DFT results

formula & space group & system & method & net magnetic moment μ [μB/atom] \\
\hline
Cu2CoI4 & I-42m & - & HISS & 0.00 \\
RbCrSe2 & R3m & - & revTPSS & 0.75 \\
ScTiCu2 & Pmma & - & HSE06 & 0.24 \\
L12 Pd$_3$Cr & - & -1.5% strain along the [001] axis, no transverse cell relaxation & PBEsol & 0.00 \\